{"formula": "*AlH₂I → *AlHI + *H on Al₃Ta(110) (Al-terminated)", "xc": "optB88-vdW//rev-vdW-DF2", "remark": "the same calculation in rev-vdW-DF2 missed its lab check; the top lies below the separated reactants or products", "reaction barrier measured from the adsorbed reactant [eV]": 0.56, "transition-state energy referenced to the vapor-phase reactant [eV]": -1.66}
{"formula": "the reaction Ti(CH2)(CH3)* → Ti(CH3)* + CH2* on Si-terminated TiSi(210) (axes b < c < a)", "xc": "optB88-vdW//rev-vdW-DF2", "remark": "the same calculation in rev-vdW-DF2 missed its lab check", "reaction barrier measured from the adsorbed reactant [eV]": 0.77}
{"formula": "the reaction CHNH2* → CNH2* + H* on Ru(0001)", "xc": "rev-vdW-DF2", "remark": "this method missed its lab check", "reaction barrier measured from the adsorbed reactant [eV]": 0.12}
{"formula": "the reaction BOC(CH3)(CHC(CH3)(O))* → acac* + B* on Ni(111)", "case": "acac: acetylacetonate", "xc": "RPBE//rev-vdW-DF2", "reaction barrier measured from the adsorbed reactant [eV]": 1.78}
{"formula": "dissociation of SiIN(C(CH₃)(NCH₃))(CH₃)* into SiN(C(CH₃)(NCH₃))(CH₃)* and I* on Ru/Si-terminated RuSi(110) (CsCl structure)", "xc": "r2SCAN+rVV10//rev-vdW-DF2", "remark": "the same calculation in rev-vdW-DF2 missed its lab check; the surface itself rearranges", "reaction barrier measured from the adsorbed reactant [eV]": 0.41}
{"formula": "Al–I scission in adsorbed Al(CH₃CH(CH₂)CH₃)3I yielding surface-bound Al(CH₃CH(CH₂)CH₃)3 and I fragments on Al/Sc-terminated Al₃Sc(111)", "xc": "r2SCAN+rVV10//rev-vdW-DF2", "remark": "the same calculation in rev-vdW-DF2 missed its lab check; an adsorbate has partly split", "reaction barrier measured from the adsorbed reactant [eV]": 0.21}
{"formula": "surface reaction Nb(CH₂)(CH₃)_ads → Nb(CH₃)_ads + CH₂_ads on NbSi₂(101̄2), Si termination", "xc": "optB88-vdW//rev-vdW-DF2", "remark": "the same calculation in rev-vdW-DF2 missed its lab check", "reaction barrier measured from the adsorbed reactant [eV]": 0.72}
{"formula": "the reaction MoOCl3* → MoOCl2* + Cl* on Mo/Si-terminated tetragonal MoSi2(110)", "xc": "rev-vdW-DF2", "remark": "this method missed its lab check", "reaction barrier measured from the adsorbed reactant [eV]": 0.38, "transition-state energy referenced to the vapor-phase reactant [eV]": -4.25}
{"formula": "CH₃NH₂* dissociation into CH₃* and NH₂* on Mo(111)", "xc": "rev-vdW-DF2", "remark": "this method missed its lab check", "reaction barrier measured from the adsorbed reactant [eV]": 1.53, "transition-state energy referenced to the vapor-phase reactant [eV]": 0.27}
{"formula": "surface reaction SiCl₂CH₃_ads → CH₃_ads + SiCl₂_ads on TaSi₂(101̄2), Si termination", "xc": "rev-vdW-DF2", "remark": "this method missed its lab check", "reaction barrier measured from the adsorbed reactant [eV]": 0.80}
{"formula": "reaction Ti(HN(CH3)2)N* → TiN* + HN(CH3)2* on N/Ti-terminated TiN(100)", "xc": "r2SCAN+rVV10//rev-vdW-DF2", "remark": "the same calculation in rev-vdW-DF2 missed its lab check", "reaction barrier measured from the adsorbed reactant [eV]": 0.66}
{"formula": "conversion of the adsorbed aluminum complex Al(acac)(CH₃)₂ to Al(CH₃)₂* and acac* on IrAl(110) terminated by a plane of aluminum and iridium atoms", "case": "acac: acetylacetonate", "xc": "optB88-vdW//rev-vdW-DF2", "remark": "the same calculation in rev-vdW-DF2 missed its lab check; a bond is so stretched that an adsorbate may be little more than its pieces; the saddle has no imaginary mode on a rigid slab; the barrier may be far too high, as the path may not begin at the reactant's lowest pose; DFT didn't follow the whole path", "reaction barrier measured from the adsorbed reactant [eV]": 1.37}
{"formula": "Co(CH₂CHCH₂)(CO)₂* dissociation into Co(CH₂CHCH₂)(CO)* and CO* on Co(0001)", "xc": "RPBE//rev-vdW-DF2", "remark": "the saddle has no imaginary mode on a rigid slab", "reaction barrier measured from the adsorbed reactant [eV]": 0.27}
{"formula": "CH₃CCHC* dissociation to CH₂CCHC* + H* on the CoSi₂(110) surface exposing both Co and Si", "xc": "rev-vdW-DF2", "remark": "this method missed its lab check", "reaction barrier measured from the adsorbed reactant [eV]": 0.51}
{"formula": "NH₂* → NH* + H* over Rh(111) with a NH precoverage of 7.9 per nm²", "case": "A = 1.01 nm²", "xc": "r2SCAN+rVV10//rev-vdW-DF2", "remark": "the same calculation in rev-vdW-DF2 missed its lab check on clean surfaces' barriers; the layer rearranges into a higher form than its reference, and a lower one may exist; the barrier may be too high, as the path starts above the reactants' lowest state; the slab's lower magnetic state isn't used", "reaction barrier measured from the adsorbed reactant [eV]": 1.44}
{"formula": "*SiCl₄ → *SiCl₃ + *Cl on Mo₅Si₃(110) (Si-terminated)", "xc": "r2SCAN+rVV10//rev-vdW-DF2", "remark": "the same calculation in rev-vdW-DF2 missed its lab check", "reaction barrier measured from the adsorbed reactant [eV]": 0.66, "transition-state energy referenced to the vapor-phase reactant [eV]": 0.23}
{"formula": "*CH₃CH₂CH₂ → *CH₃CHCH₂ + *H on NiSi₂(111) (Si-terminated)", "xc": "optB88-vdW//rev-vdW-DF2", "remark": "the same calculation in rev-vdW-DF2 missed its lab check", "reaction barrier measured from the adsorbed reactant [eV]": 1.54}
{"formula": "loss of one CH₃CH(CH₂)CH₃ ligand from Al(CH₃CH(CH₂)CH₃)2(Me-amd)* to give Al(CH₃CH(CH₂)CH₃)(Me-amd)* + CH₃CH(CH₂)CH₃* on NiAl(110) (Al/Ni-terminated)", "case": "Me-amd: N,N'-dimethylacetamidinate", "xc": "optB88-vdW//rev-vdW-DF2", "remark": "the same calculation in rev-vdW-DF2 missed its lab check", "reaction barrier measured from the adsorbed reactant [eV]": 0.30, "transition-state energy referenced to the vapor-phase reactant [eV]": -1.36}
{"formula": "CCHCHCHCCC* → CCHCHCHC* + C2* on Al/Co-terminated CoAl(110)", "xc": "rev-vdW-DF2", "remark": "this method missed its lab check", "reaction barrier measured from the adsorbed reactant [eV]": 0.33}
{"formula": "the reaction Ta(NH2)F* → Ta(HF)(NH)* on N-terminated ε-TaN(10-11)", "xc": "RPBE//rev-vdW-DF2", "reaction barrier measured from the adsorbed reactant [eV]": 2.57}
{"formula": "the reaction AlH(CH3)F* → AlHF* + CH3* on Al/Rh-terminated RhAl(110)", "xc": "RPBE//rev-vdW-DF2", "reaction barrier measured from the adsorbed reactant [eV]": 0.88, "transition-state energy referenced to the vapor-phase reactant [eV]": -1.16}
{"formula": "*Mo(OH)Cl₄ → *MoOCl₄ + *H on Mo₃Si(110) (Si-terminated)", "xc": "RPBE//rev-vdW-DF2", "reaction barrier measured from the adsorbed reactant [eV]": 1.21}
{"formula": "surface reaction CHNH₂* → CHNH* + H* on the Ni-terminated δ-Ni₂Si(100) surface (axes b < a < c)", "xc": "RPBE//rev-vdW-DF2", "reaction barrier measured from the adsorbed reactant [eV]": 0.84}
{"formula": "elementary step P(CH₃)₃* → P(CH₃)₂* + CH₃* on θ-CuAl₂(001) with Al termination", "xc": "r2SCAN+rVV10//rev-vdW-DF2", "remark": "the same calculation in rev-vdW-DF2 missed its lab check", "reaction barrier measured from the adsorbed reactant [eV]": 1.73, "transition-state energy referenced to the vapor-phase reactant [eV]": 0.41}
{"formula": "the reaction Si3H8* → SiH3SiHSiH3* + H* on Si-terminated MnP-type RhSi(011) (axes b < a < c)", "xc": "RPBE//rev-vdW-DF2", "remark": "it probably has a faster way to split; the reactant is unbound in this method, so this means little", "reaction barrier measured from the adsorbed reactant [eV]": 0.51}
{"formula": "*AlFI₂ → *AlI₂ + *F on Al₃Ti(110) (Al-terminated)", "xc": "r2SCAN+rVV10//rev-vdW-DF2", "remark": "the same calculation in rev-vdW-DF2 missed its lab check", "reaction barrier measured from the adsorbed reactant [eV]": 0.62, "transition-state energy referenced to the vapor-phase reactant [eV]": -1.93}
{"formula": "loss of one H atom from adsorbed CCH₂OH to the Ir(111) surface, leaving CCHOH* and H*", "xc": "optB88-vdW//rev-vdW-DF2", "remark": "the same calculation in rev-vdW-DF2 missed its lab check", "reaction barrier measured from the adsorbed reactant [eV]": 0.58}
{"formula": "SiHCH₂CHCH₂* → CH₂CHCH₂* + SiH* on Co/Si-terminated CoSi(100)", "xc": "optB88-vdW//rev-vdW-DF2", "remark": "the same calculation in rev-vdW-DF2 missed its lab check", "reaction barrier measured from the adsorbed reactant [eV]": 1.01}
{"formula": "reaction cyclo[CH2CH2CH2CH2CH2CH]* → cyclo[CH2CH2CH2CH2CHCH]* + H* on Mo/N-terminated β-Mo2N(001)", "xc": "r2SCAN+rVV10//rev-vdW-DF2", "remark": "the same calculation in rev-vdW-DF2 missed its lab check", "reaction barrier measured from the adsorbed reactant [eV]": 0.59}
{"formula": "Cu(CH₃CH(CH₃)NC(CH₃)NC(CH₃)CH₃)* → Cu* + CH₃CH(CH₃)NC(CH₃)NC(CH₃)CH₃* on Cu(111)", "xc": "r2SCAN+rVV10//rev-vdW-DF2", "remark": "the same calculation in rev-vdW-DF2 missed its lab check", "reaction barrier measured from the adsorbed reactant [eV]": 0.92}
{"formula": "cleavage of hydrogen from surface-bound CH₃NCH₂, with CH₂NCH₂ and H both staying adsorbed, on tetragonal WSi₂(112) terminated by silicon", "xc": "rev-vdW-DF2", "remark": "this method missed its lab check; the surface itself rearranges", "reaction barrier measured from the adsorbed reactant [eV]": 0.67}
{"formula": "CNH₂* → CNH* + H* on the Si-terminated C54-TiSi₂(111) surface", "xc": "optB88-vdW//rev-vdW-DF2", "remark": "the same calculation in rev-vdW-DF2 missed its lab check", "reaction barrier measured from the adsorbed reactant [eV]": 0.98}